Zn2Hf7O16 [R-3, No. 148] was studied in r2SCAN (remark: doubtful), where its hole mass (harmonic mean over directions) equals 4.897 m_e.